DFT results

Calculations on Al (space group Fm-3m) (at 2.5 GPa) with PBEsol yield a length of lattice vector a of 3.976 angstrom, a crystal density of 2.852 g/cm^3, an average nearest-neighbor distance of 2.811 angstrom, a shortest Al–neighbor distance in the first coordination shell of 2.811 angstrom, a distance from aluminum to the furthest atom in its first coordination sphere of 2.811 angstrom and a volume change of -2.781 %. Experiment gives Al (Fm-3m) at ambient pressure a = 4.04 Å. Experiment gives Al (cubic, Fm-3m) at ambient pressure a density of 2.7 g/cm³ (293 K).